DFT results

When Li3La2BiTe2O12 (I4122) is calculated with DFT (r2SCAN), the mass per unit volume is 6.19 g cm⁻³, the decomposition energy (negative if stable) is 0 meV per atom and the atomisation energy per atom is 4.87 eV atom⁻¹. When HgGe₅Si₂SbAs (C2) is calculated with DFT (r2SCAN), the mass per unit volume is 5.08 g cm⁻³, the decomposition energy (negative if stable) is 101 meV per atom and the atomisation energy per atom is 3.39 eV atom⁻¹. We ran DFT (PBEsol) on A15 Nb₃Bi and found that its mass per unit volume is 10.82 g cm⁻³, its decomposition energy (negative if stable) is -6 meV per atom and its density of states at the Fermi level is 0.33 per eV per atom. When TaNbMoB6 (P-6m2) is calculated with DFT (r2SCAN), the mass per unit volume is 8.86 g cm⁻³, the decomposition energy (negative if stable) is 87 meV per atom, the atomisation energy per atom is 6.93 eV atom⁻¹ and the density of states at the Fermi level is 0.32 per eV per atom.